{"formula": "orthorhombic YbAuIn2 (001)", "sg": "Cmcm", "case": "slab thickness = 3.8 Å", "xc": "PBEsol", "surface energy [J/m^2]": 1.06}
{"formula": "tetragonal LaRh2P2 (100)", "sg": "I4/mmm", "case": "slab thickness = 8.3 Å", "xc": "PET-OMAD-S (machine-learned potential)", "surface energy [J/m^2]": 1.29}
{"formula": "TaNbWMo", "sg": "P4mm", "case": "(110) surface, 11.3 Å film", "xc": "vdW-DF-C09", "remark": "doubtful: it includes the strain energy of another functional's geometry", "surface energy [J/m^2]": 3.28}
{"formula": "La2NiAl4Ge2", "sg": "I4/mmm", "case": "(100) surface, 8.5 Å film", "xc": "r2SCAN", "surface energy [J/m^2]": 1.08}
{"formula": "tetragonal Y2ZnIn (110)", "sg": "P4/mmm", "case": "slab thickness = 5.1 Å", "xc": "PET-MAD-S 1.6 (machine-learned potential)", "surface energy [J/m^2]": 1.09}
{"formula": "orthorhombic K2BC3N3 (010)", "sg": "Fdd2", "case": "slab thickness = 10.0 Å", "xc": "SevenNet-0 (machine-learned potential)", "surface energy [J/m^2]": 0.13}
{"formula": "tetragonal WCoNi2 (100)", "sg": "I4/mmm", "case": "slab thickness = 5.2 Å", "xc": "vdW-DF2", "remark": "doubtful: it includes the strain energy of another functional's geometry", "surface energy [J/m^2]": 2.46}
{"formula": "monoclinic zirconium oxide (ZrO2)", "sg": "C2/m", "case": "(010) face, slab thickness = 11.8 Å", "xc": "LDA", "remark": "doubtful: it includes the strain energy of another functional's geometry", "surface energy [J/m^2]": 1.53, "observed": "ZrO2 (amorphous): mean surface energy = 0.5 J/m² (surface in air, drop solution calorimetry)"}
{"formula": "orthorhombic PtGeS (010)", "sg": "Pca2_1", "case": "slab thickness = 11.8 Å", "xc": "r2SCAN", "surface energy [J/m^2]": 1.47}
{"formula": "rhombohedral Sc4PtNi3 (11-20)", "sg": "R-3m", "case": "slab thickness = 8.9 Å", "xc": "HSE06", "remark": "doubtful: it includes the strain energy of another functional's geometry", "surface energy [J/m^2]": 1.31}
{"formula": "monoclinic Pt2Ni5 (100)", "sg": "C2/m", "case": "slab thickness = 11.9 Å", "xc": "MACE-MPA-0 (machine-learned potential)", "surface energy [J/m^2]": 2.43}
{"formula": "orthorhombic V3Mo (010)", "sg": "Cmcm", "case": "slab thickness = 4.2 Å", "xc": "PBEsol", "surface energy [J/m^2]": 2.86}
{"formula": "orthorhombic YRhGe (110)", "sg": "Pnma", "case": "slab thickness = 7.2 Å", "xc": "PBEsol", "remark": "doubtful: this method may have relaxed the cell to another structure than the given one", "surface energy [J/m^2]": 1.89}
{"formula": "Ca5As4P4", "sg": "C2/m", "case": "(010) surface, 18.1 Å film", "xc": "PET-OMAD-S (machine-learned potential)", "surface energy [J/m^2]": 0.57}
{"formula": "monoclinic Ta2RuPt (001)", "sg": "C2/m", "case": "slab thickness = 4.8 Å", "xc": "HISS+SOC", "remark": "doubtful: it includes the strain energy of another functional's geometry", "surface energy [J/m^2]": 2.46}
{"formula": "tetragonal Zr2Ni2GaSb (110)", "sg": "I-42d", "case": "slab thickness = 8.4 Å", "xc": "r2SCAN", "surface energy [J/m^2]": 1.96}